Simulation summary

monoclinic AgInO(SO$_4$) (C2/c, #15) | r2SCAN shifted to the HSE06 gap | direct optical absorption onset E$_{onset}$ at 1 μm⁻¹ 3.99 eV | theoretical onset energy in excess of the band gap E$_g$ 0.57 eV | direct optical absorption onset E$_{onset}$ at 10 μm⁻¹ 6.32 eV | α$_{direct}$ at λ = 589 nm 0.00 per μm | maximum theoretical PV efficiency for a 0.5-micrometer-thick absorber (direct absorption only) 0.3 %